## ordered In₀.₇₅Ga₀.₂₅N (No. 156), substitutional carbon impurity at the nitrogen site (CN) (site 2 of 4), 1-in-16 replacement
r²SCAN results
ΔE_sub: 3.2 eV

## ordered In₀.₅Ga₂.₅NAs₂ (No. 6), substitutional antimony impurity at the arsenic site (SbAs) (site 3 of 4), 1-in-8 replacement
PBEsol results
ΔE_sub: 0.7 eV

## AgAs₃Ca₂Cu₄ (No. 21), substitutional tellurium impurity at the arsenic site (TeAs) (4-fold site), 1-in-9 replacement
r2SCAN+SOC results
remark: doubtful: it includes the strain energy of another functional's geometry
ΔE_sub: 0.1 eV

## HfS₈SnZr₂ (No. 156), substitutional bromine impurity at the sulfur site (BrS) (site 1 of 8), 1-in-24 replacement
rVV10 results
remark: doubtful
ΔE_sub: -0.1 eV

## Si₃Y (No. 139), substitutional bismuth impurity at the yttrium site (BiY) (12-fold site), 1-in-8 replacement
r2SCAN-L results
remark: doubtful: it includes the strain energy of another functional's geometry
ΔE_sub: 4.5 eV

## IrNb₄Pd₃Si₄ (No. 6), substitutional molybdenum impurity at the niobium site (MoNb) (site 3 of 4), 1-in-8 replacement
r²SCAN results
ΔE_sub: 1.0 eV

## Sc2NiAl8 (P4/mmm), Ti substituting for Sc, 1 in 8
r²SCAN results
ΔE_sub: 0.4 eV

## NiAs-type AlP (P63/mmc), Co substituting for Al, 1 in 18
PBEsol results
ΔE_sub: 0.6 eV

## cubic O₃W, substitutional manganese impurity at the tungsten site (MnW), 1-in-8 replacement
PBEsol results
remark: doubtful
ΔE_sub: 6.2 eV

## B₂Fe₃Zr (No. 191), substitutional sulfur impurity at the boron site (SB), 1-in-12 replacement
r²SCAN results
remark: doubtful: it includes the strain energy of another functional's geometry
ΔE_sub: 0.2 eV

## Nb₅Te₄ (No. 87), substitutional tin impurity at the niobium site (SnNb) (12-fold site), 1-in-15 replacement
PET-OMAD-S (machine-learned potential) results
ΔE_sub: 1.2 eV

## hcp Al (No. 194), lead at a substitutional site (PbAl), 1-in-48 replacement
HSE06 results
remark: doubtful
ΔE_sub: 1.5 eV

## zinc-blende InSb (No. 216), substitutional aluminum impurity at the indium site (AlIn), 1-in-16 replacement
TPSS results
remark: doubtful: it includes the strain energy of another functional's geometry
ΔE_sub: 0.0 eV

## BaPd₅ (No. 191), substitutional lanthanum impurity at the barium site (LaBa), 1-in-6 replacement
PBEsol results
ΔE_sub: -1.4 eV

## AsMnORh (No. 129), substitutional nitrogen impurity at the oxygen site (NO), 1-in-8 replacement
r²SCAN results
ΔE_sub: 2.8 eV

## Hf2CN (R3m), Si substituting for C, 1 in 7
MS0 results
remark: doubtful: it includes the strain energy of another functional's geometry
ΔE_sub: 2.3 eV

## H₄Na₂NiO₁₀Se₂ (No. 2), substitutional chlorine impurity at the oxygen site (ClO) (site 4 of 5), 1-in-20 replacement
LDA results
remark: doubtful: it includes the strain energy of another functional's geometry
ΔE_sub: 1.5 eV

## InNZr₃ (No. 63), substitutional oxygen impurity at the nitrogen site (ON), 1-in-6 replacement
r²SCAN results
ΔE_sub: -1.5 eV

## CoCu2Al4 (C2/m), Ag substituting for Cu, 1 in 10
MACE-MPA-0 (machine-learned potential) results
ΔE_sub: 0.4 eV

## stannite Cu₂Se₄SnZn, substitutional antimony impurity at the tin site (SbSn), 1-in-4 replacement
PBEsol results
ΔE_sub: 1.0 eV

## AsIn₇N₃P₃ (No. 8), substitutional silicon impurity at the phosphorus site (SiP) (site 1 of 3), 1-in-6 replacement
r²SCAN results
ΔE_sub: 1.8 eV

## L12 FePd₃, substitutional calcium impurity at the palladium site (CaPd), 1-in-24 replacement
r²SCAN results
ΔE_sub: 0.1 eV

## CoSiTi (No. 189), substitutional bismuth impurity at the cobalt site (BiCo), 1-in-9 replacement
HSE06 results
ΔE_sub: 3.5 eV

## 1T-PtTe₂, substitutional phosphorus impurity at the platinum site (PPt), 1-in-9 replacement
PET-MAD-S 1.6 (machine-learned potential) results
remark: doubtful: it relaxed to a cell whose proportions differ from the given one's by over 8%
ΔE_sub: 1.8 eV

## Hg₂Te₃Zn (No. 119), substitutional antimony impurity at the tellurium site (SbTe) (next to 4 Hg), 1-in-15 replacement
LDA results
remark: doubtful: it includes the strain energy of another functional's geometry
ΔE_sub: 0.9 eV

## GeIn₄La₃ (No. 140), substitutional antimony impurity at the germanium site (SbGe), 1-in-4 replacement
r2SCAN+SOC results
ΔE_sub: -1.1 eV

## B2 AlRu (No. 221), substitutional cadmium impurity at the ruthenium site (CdRu), 1-in-16 replacement
r²SCAN results
ΔE_sub: 1.0 eV

## La3Y5S8 (R-3m), Te substituting for S (next to 2 La and 4 Y), 1 in 16
LDA results
remark: doubtful: it includes the strain energy of another functional's geometry
ΔE_sub: 2.1 eV

## Mg₂Pd₅Y (No. 139), substitutional cadmium impurity at the magnesium site (CdMg), 1-in-8 replacement
rMS-RPBEl results
remark: doubtful: it includes the strain energy of another functional's geometry
ΔE_sub: 0.6 eV

## Al₉BaNi₂ (No. 191), substitutional silver impurity at the nickel site (AgNi), 1-in-4 replacement
MACE-MPA-0 (machine-learned potential) results
ΔE_sub: 2.5 eV

## AgGaMgPt (No. 216), substitutional lithium impurity at the magnesium site (LiMg), 1-in-8 replacement
r²SCAN results
ΔE_sub: 0.0 eV

## Pd₄Sc₂YZn (No. 166), substitutional lithium impurity at the zinc site (LiZn), 1-in-4 replacement
GAM results
ΔE_sub: 0.7 eV